| Compound | Space group | Case | Theory | Lattice constant a [Å] | Mean distance from the doped site to its 8 nearest neighbours [Å] | Change in volume per atom [%] |
|---|---|---|---|---|---|---|
| Co1 Fe1 Ga1 Rh1 | F-43m, no. 216 | zinc substitutional on gallium (Zn_Ga), 1/8 substitution | DFT (PBEsol) | 5.815 | 2.528 | -0.185 |